First-principles data

Calculations on CrP$_4$Zn$_3$ (C2/m, #12) with r2SCAN+rVV10 yield a formation enthalpy of -0.08 eV/atom.
Calculations on CoNi (P$\bar{6}$m2, #187) with r2SCAN yield a density of 9.22 g cm⁻³, an energy above the convex hull of competing phases of 31 meV atom⁻¹, a cohesive energy (E$_{coh}$) of 4.68 eV/atom and a DOS(E$_F$) of 0.92 per eV per atom.